First-principles data

Crystal, Space group, System, Theory, Curie temperature from exchange parameters fitted to energies of magnetic configurations [K], experiment
NdMn₃V₄O₁₂, Im3̄, -, "r2SCAN+U fit to orders, Monte Carlo", 318, -
LuNiO3, Pnma, -, "r2SCAN+U fit to orders, Monte Carlo", 568, -
nickel manganite (NiMn₂O₄), P4₁22, transition: Curie, "r2SCAN+U fit to orders, Monte Carlo", 191, NiMn2O4 (Fd-3m): Curie temperature 116 K (cation distribution parameter y = 0.93)
Y₂NiFeO₆, P2₁/c, -, "r2SCAN+U fit to orders, Monte Carlo", 232, -
ZnCo₄Fe₆GeO₁₆, Cm, transition: Curie, "r2SCAN+U fit to orders, Monte Carlo", 215, -
CrSeI, I41md, -, "r2SCAN+rVV10 fit to orders, Monte Carlo", 286, -
CrTeI, P3m1, -, "r2SCAN+rVV10 fit to orders, Monte Carlo", 208, -